Calculated properties

Crystal	Symmetry	System	Theory	Remark	Result
KAu3Sn3	Pmmn	-	GGA-PBEsol	-	density of states within about 0.4 eV of the Fermi level 0.339 states/eV per atom
Fe4Pt3Ni9	Cmmm, orthorhombic	-	GGA-PBEsol	-	density of states within about 0.4 eV of the Fermi level 0.920 states/eV per atom; spin polarisation near the Fermi level -57.79 %; largest spin moment on one atom 3.000 μB
TiBi2	Fddd	(010) surface, 7.6 Å film	HISS	-	density of states within about 0.2 eV of the Fermi level 0.513 states/eV per atom
SnGe3Se2Te2	Pm	neutral Te vacancy (site 2 of 2), 32-atom cell	GGA-PBEsol	-	computed gap between filled and empty levels 0.000 eV
PdAsO4	I4_1md, tetragonal	(110) facet, 6.9 Å film	DFT-LDA	-	work function 7.47 eV
Li2PbO3	-	film with its surfaces parallel to the (010) planes, about 14 Å thick	GGA-PBEsol	-	lattice constant a 5.396 Å; lattice constant b 6.190 Å; mean distance to the nearest neighbour 2.053 Å; height between the outermost atoms 12.42 Å
MgInAl	I4mm, tetragonal	V_{Al}^0, 27-atom cell, from the pure elements	r2SCAN+D3(BJ)	doubtful: it includes the strain energy of another functional's geometry	formation energy 0.13 eV
NbPtPd4	Cmmm, orthorhombic	Pt_{Nb}^0, 36-atom cell	GGA-PBEsol	doubtful: the average over energy may be far from the value at the Fermi level itself, and can even change the other way	density of states within about 0.4 eV of the Fermi level 0.773 states/eV per atom